Computed values

Task: estimate the r2SCAN on HSE06 geometries result for substitutional Mg on the Hf site neighboring Li at an interstitial site (Mg(Hf)–Liᵢ) in baddeleyite-type hafnia (charge 0, spin 1/2, about C1 symmetry, nucleus: O with 1 Li at 2.01 Å, 2 Hf at 2.03 to 2.13 Å and 1 Mg at 2.07 Å, 2.68 Å from the atom with the most spin) (remark: this charge is never the stable one).
Answer: Voronoi spin population of the atom 0.058 electrons

Task: estimate the HSE06 result for substitutional Au on the Si site (AuSi) in 3C-silicon carbide (3C polytype, charge -2, spin 1/2, about Cs symmetry, nucleus: Si with 4 C at 1.81 to 1.90 Å, 4.99 Å from the atom with the most spin).
Answer: Voronoi spin population of the atom 0.010 electrons, atomic s spin population ρ_s (PAW sphere) 0.001 electrons, PAW-sphere p spin population of the atom 0.001 electrons and N_d↑ − N_d↓ in the atom's PAW sphere 0.002 electrons

Task: estimate the HSE06 result for substitutional Sc on the Hf site (ScHf) in HZO [Pc] (polar orthorhombic phase, Hf and Zr in alternate (001) planes, charge 0, spin 1/2, about C1 symmetry, nucleus: Sc with 7 O at 2.11 to 2.32 Å, part of the defect, 2.16 Å from the atom with the most spin) (remark: a lower, rearranged state exists).
Answer: Voronoi spin population of the atom -0.011 electrons, atomic s spin population ρ_s (PAW sphere) -0.001 electrons, PAW-sphere p spin population of the atom -0.002 electrons and N_d↑ − N_d↓ in the atom's PAW sphere -0.010 electrons

Q: What does HSE06 give for Mn on Al's site in wurtzite AlN [P63mc] (charge +1, spin 3/2, about Cs symmetry, nucleus: Mn with 4 N at 1.87 to 1.90 Å, part of the defect and with the most spin)?
A: The Voronoi spin population of the atom is 3.057 electrons, the atomic s spin population ρ_s (PAW sphere) is 0.020 electrons, the PAW-sphere p spin population of the atom is 0.024 electrons and the N_d↑ − N_d↓ in the atom's PAW sphere is 2.964 electrons.

Q: What does DD-PBE0 on HSE06 geometries give for Pt on Si's site next to interstitial Li in diamond cubic Si [Fd-3m] (charge 0, spin 1/2, about C1 symmetry, nucleus: Si with 4 Si at 2.35 to 2.36 Å, 3.86 Å from the atom with the most spin, mean of 2 alike) (remark: the ground state is unsure)?
A: The Voronoi spin population of the atom is 0.033 electrons.